First-principles data

| compound | space group | theory | remark | ΔH_mix relative to Y₃PdAg₂ (P4/mmm) and Y₃PdLi₂ (P4/mmm) [meV atom⁻¹] |
|---|---|---|---|---|
| tetragonal Ag1 Li1 Pd1 Y3 | I4/mmm, tetragonal | DFT-LDA | doubtful: it includes the strain energy of another functional's geometry | -23.83 |